formula	symmetry	case	theory	result
cubic aluminum bismuth phosphide Al8BiP7	F-43m	(311) slab	DFT-r2SCAN	surface formation energy 1.07 J m⁻²
orthorhombic scandium indium telluride ScInTe3	Cmc21	-	Boltzmann equation in r2SCAN+rVV10	r2SCAN BTE coherent share of κ_lat at 300 K 2.34 %; smallest principal value of the lattice thermal conductivity tensor at 300 K from the Boltzmann transport equation with r²SCAN 0.64 W m⁻¹ K⁻¹; mean relative phonon linewidth at 300 K (BTE, r2SCAN) 1.71 %; direction-averaged lattice thermal conductivity κ_L at 300 K from dispersion-corrected r2SCAN 2.56 W m⁻¹ K⁻¹